DFT results

We ran HSEsol on NaCaBr5 (space group Pnma) and found that its electronic permittivity is 3.59, its lowest optical vibration at Γ is 16 cm⁻¹ and its highest vibration at Γ, with the longitudinal shift is 252 cm⁻¹. When NaFeS2 (space group C2/c) is calculated with HSE06, the theoretical band gap is 2.55 eV. When Li2SiAs2 (space group Fdd2) (carriers: both) is calculated with HSE06 with spin-orbit coupling where it matters, over all directions, the electron effective mass is 0.50 m_e. When La6OsTe2 (space group P-62m) is calculated with r²SCAN+rVV10, the formation energy is -0.87 eV/atom. We ran HSE06 on Ta2Mo2O11 (space group C2/m) and found that its theoretical least direct gap is 3.37 eV and its theoretical band gap with spin-orbit coupling is 2.58 eV. When KBaYWO6 (space group F-43m) (temperature: 900, carriers: electrons, doping: 19) is calculated with r²SCAN, the longitudinal modulus, as AMSET was given it is 258 GPa. When the (100) surface of HgZn2SbI3 (space group Pmm2) (another cut) is calculated with r²SCAN+rVV10, the surface energy is 0.25 J/m2. We ran Boltzmann equation in r²SCAN+U on LiFe2F7 (space group P2_1/c) (remark: without scattering by spins) and found that its ratio of the lattice thermal conductivity in r2SCAN+U at 300 K in the best direction to that in the worst is 1.6, its lattice thermal conductivity in r2SCAN+U at 300 K in the worst direction is 2.04 W/(m K) and its mean lattice thermal conductivity at 300 K by the Boltzmann equation in r2SCAN+U is 2.60 W/(m K).